DFT results

According to r2SCAN+rVV10, BuOH adsorbed on TiN(111), with a full layer of NH in the places of the next N (coverage 1.08 per nm², intact) (remark: an idealized termination) has a deformation energy of the surface of 0.07 eV, a deformation energy of the adsorbate of 0.02 eV, an interaction energy of the deformed adsorbate and surface of -0.74 eV and a nonlocal dispersion term of the adsorption energy of -0.36 eV.

At the r2SCAN+rVV10 level, Hf(OiPr)4 adsorbed on bare Co(0001) (coverage 0.68 per nm², intact) shows a deformation energy of the surface of 0.55 eV, a deformation energy of the adsorbate of 1.94 eV, an interaction energy of the deformed adsorbate and surface of -5.05 eV and a nonlocal dispersion term of the adsorption energy of -1.41 eV.